Calculated properties

Compound	System	Functional	Remark	¹⁷O quadrupolar coupling constant C_Q [MHz]
amorphous In-Ga-Zn oxide (In:Ga:Zn = 3:2:1)	O atom (bonded to 1 In and 2 Zn at 1.93 to 2.06 Å), defect-free, quenched sample 4	LAK on r2SCAN geometries	such values missed their lab check; a learned potential made the glass	3.30